Relaxed structures from a DFT study of one Se atom on free-standing monolayer h-BN with a six-atom hole (one ring)

They can include metastable forms, forms that only their symmetry keeps from distorting, and reference structures, such as a clean host or a free molecule. Many lattices were held, and may come from another functional. Learned potentials proposed many of the starting structures, and made any amorphous part.

A sheet (33 B, 33 N and 1 Se atoms), relaxed in r2SCAN+rVV10:
67
Lattice="14.9898 0 0 -7.4949 12.9816 0 0 0 14" pbc="T T F"
N 3.793 0.67 0.035
N 6.281 0.701 0.03
N 8.781 0.712 0.017
N 11.301 0.728 0.024
Se 14.409 0.922 0.016
B 5.06 1.419 0.03
B 7.535 1.423 0.02
B 10.039 1.431 0.018
B 12.508 1.494 0.022
B 2.802 1.553 0.024
N -0.091 2.848 0.012
N 2.446 2.847 0.017
N 4.992 2.862 0.022
N 7.497 2.87 0.016
N 9.991 2.882 0.015
N 12.46 2.924 0.017
B 1.145 3.542 0.014
B -1.287 3.627 0.016
B 3.753 3.596 0.017
B 6.254 3.588 0.016
B 8.746 3.593 0.015
B 11.219 3.623 0.017
N 1.218 4.998 0.017
N 3.728 5.016 0.013
N 6.237 5.028 0.013
N 8.738 5.04 0.014
N -1.266 5.063 0.02
N 11.228 5.062 0.019
B 2.466 5.737 0.013
B 4.984 5.742 0.012
B 7.491 5.747 0.012
B -2.511 5.782 0.021
B -0.015 5.762 0.021
B 9.986 5.768 0.016
N -2.501 7.218 0.024
N 0.003 7.2 0.023
N 2.49 7.18 0.013
N 4.981 7.18 0.012
N 7.49 7.195 0.011
N 9.994 7.21 0.016
B -3.742 7.948 0.021
B -1.243 7.928 0.025
B 1.249 7.924 0.018
B 3.734 7.928 0.014
B 6.223 7.881 0.012
B 8.756 7.898 0.012
N -3.738 9.377 0.022
N -1.23 9.362 0.028
N 1.263 9.361 0.019
N 3.753 9.362 0.017
N 6.217 9.35 0.015
N 8.774 9.374 0.012
B 7.493 9.743 0.015
B -2.48 10.081 0.029
B 0.019 10.083 0.026
B 2.514 10.097 0.018
B -4.957 10.185 0.02
B 4.976 10.18 0.019
N -2.474 11.518 0.034
N 0.029 11.526 0.026
N 2.537 11.535 0.02
N -5.024 11.562 0.026
N 5.071 11.556 0.023
B -3.782 12.16 0.032
B -1.226 12.228 0.031
B 1.293 12.244 0.021
B 3.849 12.234 0.022
